Simulation summary

Mg-Cd-Sc-Zn compound MgCd<sub>2</sub>Sc<sub>6</sub>Zn<sub>3</sub> in Cmmm; DFT (r2SCAN); formation enthalpy -0.34 eV/atom
Sc3NiCu2 in P4/mmm; SCAN (remark: doubtful: it includes the strain energy of another functional's geometry); formation enthalpy -0.43 eV/atom